{"compound": "Li5IrO4", "space_group": "C2/m", "method": "WC", "electronic density of states near the Fermi level (within about 0.2 eV) [states/eV per atom]": 0.435, "spin polarization near the Fermi level [%]": -98.66, "maximum local spin moment [μB]": 1.243}
{"compound": "Nb1 Ni1", "space_group": "Pmma, #51", "system": "uniaxially strained by +1.2% along [001]", "method": "TM", "electronic density of states near the Fermi level (within about 0.2 eV) [states/eV per atom]": 1.091, "average Fermi velocity [10⁵ m/s]": 2.934}
{"compound": "Au2 Mg2 Pb2 Sr1", "space_group": "R3̄m, #166", "system": "at the lattice parameters of SrMg₂Au₂Sn₂", "method": "PBEsol", "electronic density of states near the Fermi level (within about 0.2 eV) [states/eV per atom]": 0.309}
{"compound": "Pd3 Pt3 Ru2", "space_group": "C222, #21", "method": "HISS", "electronic density of states near the Fermi level (within about 0.2 eV) [states/eV per atom]": 0.534}
{"compound": "As1 B4 N3", "space_group": "Amm2, #38", "method": "v2-sregTM", "electronic density of states near the Fermi level (within about 0.2 eV) [states/eV per atom]": 0.019}
{"compound": "Ag1 O3 Y1", "space_group": "R3̄c, #167", "method": "r2SCAN", "electronic density of states near the Fermi level (within about 0.2 eV) [states/eV per atom]": 0.183}
{"compound": "B3 Nb2 V2", "space_group": "C2/m, #12", "system": "at the lattice parameters of Nb₂V₂C₃", "method": "HSE06", "electronic density of states near the Fermi level (within about 0.2 eV) [states/eV per atom]": 0.275}
{"compound": "Nb5 W1", "space_group": "Cmmm, #65", "method": "r2SCAN", "electronic density of states near the Fermi level (within about 0.2 eV) [states/eV per atom]": 1.195}